compound & case & functional & remark & d_min(N–N) [angstrom] & distance from the O vacancy to the nearest N atom [angstrom] & average change in host bond vectors far from the dopant sites [angstrom] \\
\hline
unsupported 6-cation-layer (111) slab cleaved from ferroelectric o-Hf₀.₅Zr₀.₅O₂ (Pca21) & polar axis c, Hf and Zr in alternate planes, with 1 × (OH⁻ added on the positive face and H⁺ added on the negative face), doped with 2 N for O and 1 O vacancy per 45 Å² cell, dopants in the outermost cation layer at the polarization's negative face & r2SCAN+rVV10 & not checked against measurements; includes a lasting rearrangement of the host & 3.53 & 2.97 & 0.00 \\